Computed values

monoclinic PbSnMo2O8 (P21) was studied in GAM (remark: doubtful), where its conduction-band effective mass equals 3.49 m₀.
triclinic ordered KI0.25Cl1.75 (P1) was studied in r2SCAN (remark: doubtful), where its conduction-band effective mass equals 1.39 m₀.
orthorhombic LuLaCsF7 (Amm2) was studied in SOGGA, where its conduction-band effective mass equals 0.63 m₀.
Sc2O2IBr (C2/m) was studied in vdW-DF2 (remark: doubtful), where its conduction-band effective mass equals 2.35 m₀.
Within r2SCAN, CsBaBr3 (R-3c) is found to have a conduction-band effective mass of 0.42 m₀.
Within LDA, tetragonal HgAg2I4 (P-42m) is found to have a conduction-band effective mass of 0.17 m₀.
ZrSnPtS4Se2 (Cm) was studied in rVV10 (remark: doubtful: the gap is so narrow that the bands may be inverted), where its conduction-band effective mass equals 0.64 m₀.
monoclinic NbRbCs2Se3Te (Cm) was studied in LDA, where its conduction-band effective mass equals 1.11 m₀.
Within SCAN+rVV10, Li2Ba2BiAs (P-6m2) (remark: doubtful) is found to have a conduction-band effective mass of 0.37 m₀.
LiInSeTe (R3m) was studied in SG4, where its conduction-band effective mass equals 0.12 m₀.
Within r2SCAN, RbAg3Te2 (P-3m1) is found to have a conduction-band effective mass of 0.61 m₀.
Within TM, orthorhombic CaKClBr2 (Cmcm) is found to have a conduction-band effective mass of 0.73 m₀.